[LDA] w-AlN with 6.25% O on the anion sublattice and 2.08% compensating vacancies on the cation sublattice, (0001) film at +1% biaxial strain, Al47N45O3 cell, uniform polarization reversal through the layered hexagonal structure (remark: not checked against measurements): ferroelectric switching barrier = 298.0 meV per formula unit, energy of the polarization-reversed state with respect to the starting state, for a fixed dopant arrangement = 0.0 meV per formula unit
[HSE06 on r2SCAN+rVV10 geometries] vacancy-compensated Sc-doped Pca2₁ HfO2, Sc on 6.25% of cation sites and vacancies on 1.56% of O sites, (111) film under +2% biaxial strain, one quasirandom Hf30Sc2O63 supercell, lowest of the unconstrained polarization-reversal paths found, 32 f.u. reversed (remark: not checked against measurements; the path passes a structure below both polar states): ferroelectric switching barrier = 29.2 meV per formula unit